Simulation summary

C3S8 (space group P-1), at 1 GPa
functional: r2SCAN+D3(BJ)
computed bandgap energy: 1.43 eV

NbS$_2$H (space group R3m)
functional: HSE06+D3(BJ)
computed bandgap energy: 2.21 eV

HfSiC$_2$ (space group P6$_3$mc)
functional: B3LYP
computed bandgap energy: 2.22 eV

ZnMnAsO (space group P4/nmm), spins parallel
functional: HSE06 hybrid DFT
computed bandgap energy: 0.00 eV

Mg$_3$Pb$_3$Cu$_4$In$_4$ (space group C2/m), ordered C2/m structure with 100% unlike-atom pairs
functional: r2SCAN meta-GGA
computed bandgap energy: 0.00 eV

Sn$_4$N$_2$TeSe (space group P-6m2)
functional: HSE06 hybrid DFT
computed bandgap energy: 0.00 eV

GaBiSe2Te (space group P3m1), +0.8% biaxial strain in the (0001) plane
functional: r2SCAN meta-GGA
computed bandgap energy: 0.00 eV

Sc$_2$Ir$_3$PdSi$_4$ (space group P-4m2), constrained to the La$_2$Ir$_3$PdSi$_4$ lattice
functional: HSE06 hybrid DFT
computed bandgap energy: 0.00 eV